At the DFT (r2SCAN) level, the (110) surface of Ta (tantalum) [#229] (9.3 Å thick layer) shows an electronic DOS in a window of about ±0.2 eV centered on the Fermi energy of 1.192 states/eV per atom.